First-principles data

α-cristobalite SiO₂(101) slab with Si-H coverage of 4.9/nm², adsorbed atomic O, adsorbed at an areal density of 0.61/nm² by r²SCAN on r²SCAN+rVV10 geometries (remark: at best metastable, as a reacted form is lower; a bond of the surface opens) -> change in vacuum level on adsorption (after minus before) -0.02 eV
amorphous InGaZnO_x (In/Ga/Zn molar ratio 2/3/1), In atom (bonded to 5 O; to 6 O without the defect; 2.51 Å from the defect) at an O vacancy (charge 0; the missing O was bonded to 2 In and 1 Ga; nearest metals Ga at 1.5 Å, In at 1.7 Å, In at 2.5 Å, Ga at 2.8 Å and Zn at 3.1 Å) by DFT-r2SCAN (remark: not checked against measurements; a learned potential made the glass; with the core hole its sign may differ) -> ΔEB(In 1s, initial state) with respect to the pristine-film In average -0.02 eV, defect-induced initial-state shift in the In 1s binding energy of the same atom 0.16 eV
the reaction H2O* → OH* + H* on Mo(110) precovered with 4.5 N(CH3)2 per nm², 1.12 nm² cell by harmonic transition-state theory on RPBE//rev-vdW-DF2 (remark: the layer rearranges into a higher form than its reference, and a lower one may exist) -> log10 kb (s⁻¹ per site, unit coverages) at 300 °C -0.2
gas-phase dissociative ionization e⁻ + Hf(NMe2)3(OAc) → Hf(NMe2)3⁺ + OAc + 2 e⁻ by ωB97M-V//ωB97X-D3(BJ) (remark: not checked against measurements) -> thermodynamic threshold energy at 0 K 11.26 eV